Calculated properties

According to PET-MAD-S 1.6 (machine-learned potential), the (100) face of ZrTaSi in P4/nmm (7.6 Å film) has a surface energy of 2.5 J/m².
According to GGA-PBEsol, the (001) face of Ti<sub>2</sub>TaW<sub>2</sub>Mo<sub>4</sub> in C2/m (13.4 Å film) has a surface energy of 2.8 J/m².
At the r2SCAN+D3(BJ) level, the (311) face of L12 VRh<sub>3</sub> (4.5 Å film) (remark: doubtful: it includes the strain energy of another functional's geometry) shows a surface energy of 3.0 J/m².
At the SevenNet-0 (machine-learned potential) level, the (100) face of SrCu<sub>2</sub>AsSb in P4/nmm (4.4 Å film) shows a surface energy of 0.5 J/m².